Simulation summary

When monazite-type CaSO4 [P21/c] is calculated with r2SCAN, the average QTAIM charge of Ca is 1.70 e, the average QTAIM charge of S is 4.09 e and the average QTAIM charge of O is -1.45 e.
When YMg2AgAu4 [R-3m] is calculated with r2SCAN, the theoretical fundamental gap including spin–orbit effects is 0.00 eV.
We ran r2SCAN on orthorhombic B2 Pb1 S4 [Cccm] and found that its number of electrons in occupied 6s states per Pb atom is 2.0, its lead 6s band centre (filled states only, valence band top at zero) is -7.09 eV, its number of electrons in occupied 6p states per Pb atom is 1.4, its number of electrons in occupied 2p states per B atom is 2.3, its number of electrons in occupied 3p states per S atom is 4.4 and its sulfur 3p band centre (filled states only, valence band top at zero) is -2.96 eV.
We ran r2SCAN on Sr2Pd6SiP [R-3m] and found that its unscreened Drude plasma energy is 3.21 eV, its smallest principal Drude plasma energy ħω_p is 2.51 eV, its lowest plasmon excitation energy is 10.31 eV, its absorptance averaged over the solar spectrum in the opaque limit is 48 %, its T_vis of a 10 nm film is 30 % and its bandwidth of hyperbolic dispersion is 0.00 eV.
We ran r2SCAN on triclinic Bi1 O6 V1 Zn2 [P1̄] and found that its mean Bi Bader volume is 18.1 Å3, its mean Zn Bader volume is 10.1 Å3, its mean V Bader volume is 7.5 Å3 and its mean O Bader volume is 14.0 Å3.
When tetragonal Al4 Co2 Fe1 [I4/mmm] is calculated with r2SCAN, the dNN(Co–Al) is 2.46 Å and the dNN(Fe–Al) is 2.46 Å.
We ran r2SCAN on tetragonal Au1 C1 Ti1 Zr2 [P4/mmm] and found that its DOS at EF with SOC is 0.40 per eV per atom.
When trigonal Ca1 Cu2 Ga2 Sc1 [P3̄m1] is calculated with r2SCAN (remark: metallic, and in good metals electrons carry most of the heat), the κel at 300 K from the Wiedemann–Franz relation is 42 W/m-K, the B/G is 1.51, the longitudinal wave velocity is 5.06 km/s, the transverse acoustic velocity is 3.00 km/s, the vm is 3.32 km/s, the Debye temperature is 374 K and the κ_min is 0.88 W/m-K.